DFT results

Compound & Symmetry & Functional & Calculated onset energy in excess of the band gap E$_{g}$ [eV] & Direct absorption edge (α = 10 μm⁻¹) [eV] & Coefficient of direct absorption for 589 nm light [per μm] & Limiting efficiency of a 0.5-micrometre-thick solar cell based on the direct absorption spectrum [%] \\
\hline
SrCd$_{2}$Sb$_{2}$ & P-3m1 & r2SCAN+rVV10 shifted to the HSE06 gap & 0.21 & 1.92 & 14 & 17.8 \\
AgZnF$_{5}$ & P-1 & r2SCAN shifted to the HSE06 gap & 0.13 & 2.83 & 0.00 & 16.4 \\
C22H12Cl2 & P21/c & r2SCAN+rVV10 shifted to the HSE06 gap & 0.00 & 3.00 & 0.24 & 24.5 \\
La$_{10}$S$_{19}$ & P4$_{2}$/n & r2SCAN shifted to the HSE06 gap & 1.16 & 2.74 & 0.057 & 7.0 \\
Pb$_{2}$Te$_{3}$ & C2/c & r2SCAN shifted to the HSE06 gap+SOC & 0.11 & 1.16 & 57 & 13.7 \\
Co$_{3}$IrSb$_{12}$ & R-3 & r2SCAN shifted to the HSE06 gap+SOC & 0.00 & 1.58 & 46 & 13.5 \\
BaAu$_{2}$Te$_{2}$ & Pnma & r2SCAN+rVV10 shifted to the HSE06 gap & 0.09 & 1.73 & 17 & 26.1 \\
RbAgCdTe$_{2}$ & I-4m2 & r2SCAN+rVV10 shifted to the HSE06 gap & 0.16 & 3.18 & 3.0 & 22.8 \\